DFT results

Crystal & Space group & Case & Method & Remark & Electron effective mass [electron masses] \\
\hline
Mo2 S3 Se1 & - & two-dimensional crystal & GLLB-SC & - & 0.50 \\
Br3 Cl3 La1 Y1 & P-6 & biaxial ε_∥ = +2.25%, (0001) plane & PBE & doubtful & 3.02 \\
lanthanum niobate (LaNbO4) & P-4m2 & - & SCAN & doubtful & 0.73 \\
InGa2AlO6 & Cm & - & revPBE & - & 0.26 \\
Ba3 Nb2 O9 Sr1 & P-3m1 & biaxial ε_∥ = -1.5%, (0001) plane & LDA & - & 0.66 \\
Cd2 Ge1 N4 Si1 & P2_1 & - & PBEsol & - & 0.22 \\
HfMoO5 & I4mm & - & PBEsol & doubtful & 0.44 \\
Ge1 Mg2 O4 Sn1 & Cm & - & r2SCAN & - & 0.49 \\